Simulation summary

According to r²SCAN with spin-orbit coupling, BiTeSe (space group C2/m) has an inversion energy by r2SCAN (negative if inverted) of 0.27 eV.

According to r²SCAN with spin-orbit coupling, monoclinic Au3SnP7 (space group P2_1/m, monoclinic) has an inversion energy by r2SCAN (negative if inverted) of 0.71 eV.

According to r²SCAN with spin-orbit coupling, rhombohedral ordered Mg0.5Hg0.5Te (space group R3m, rhombohedral) has an inversion energy by r2SCAN (negative if inverted) of 0.42 eV.